DFT results

r²SCAN on HSE06 geometries predicts that Sc replacing Zr adjacent to Cl replacing O (ScZr–ClO) in baddeleyite (ZrO2) (charge +1, spin 1/2, on the O site with 3 Zr at a mean 2.09 Å, about C1 symmetry, nucleus: O with 4 Zr at 2.16 to 2.27 Å, 2.82 Å from the atom with the most spin) (remark: this charge is never the stable one; in a test radical the isotropic part was over 25% off the all-electron value) has a ¹⁷O hyperfine coupling (A_xx + A_yy + A_zz)/3 of -5.46 MHz and an anisotropic ¹⁷O hyperfine coupling constant b (A∥ = a + 2b) of -4.42 MHz.
PBEsol on HSE06 geometries gives Ti on Hf's site next to a vacancy of O in HfO2 (space group Pca21) (charge +1, spin 1/2, on the O site with 4 Hf at a mean 2.18 Å, about C1 symmetry, nucleus: O with 3 Hf at 2.09 to 2.32 Å and 1 Ti at 2.23 Å, 2.23 Å from the atom with the most spin) (remark: the electron may be partly the host's own) a ¹⁷O hyperfine coupling (A_xx + A_yy + A_zz)/3 of -3.39 MHz, an anisotropic ¹⁷O hyperfine coupling constant b (A∥ = a + 2b) of -2.28 MHz, a C_Q(¹⁷O) of 1.00 MHz and an atomic spin population (Voronoi partitioning) of 0.029 electrons.
DFT-HSE06 predicts that Ga on Al's site next to Y on Al's site in α-Al2O3 (space group R-3c) (charge +1, spin 1/2, about C1 symmetry, nucleus: O with 4 Al at 1.87 to 2.02 Å, 2.43 Å from the atom with the most spin) has a ¹⁷O hyperfine coupling (A_xx + A_yy + A_zz)/3 of -19.3 MHz, an anisotropic ¹⁷O hyperfine coupling constant b (A∥ = a + 2b) of -23.6 MHz, a C_Q(¹⁷O) of -0.92 MHz, an EFG asymmetry parameter η of 0.80, an atomic spin population (Voronoi partitioning) of 0.135 electrons and a N_s↑ − N_s↓ in the atom's PAW sphere of 0.003 electrons.
PBEsol on HSE06 geometries gives the O self-interstitial adjacent to W replacing Hf (O_{i}–W_{Hf}) in ordered Hf0.5Zr0.5O2 (space group Pc) (polar orthorhombic phase, Hf and Zr in alternate (001) planes, charge -1, spin 1/2, about C1 symmetry, nucleus: O with 1 W at 1.85 Å and 2 Zr at 2.30 to 2.38 Å, part of the defect, 1.85 Å from the atom with the most spin) a ¹⁷O hyperfine coupling (A_xx + A_yy + A_zz)/3 of 2.22 MHz, an anisotropic ¹⁷O hyperfine coupling constant b (A∥ = a + 2b) of 1.77 MHz, a C_Q(¹⁷O) of 3.15 MHz and an atomic spin population (Voronoi partitioning) of 0.003 electrons.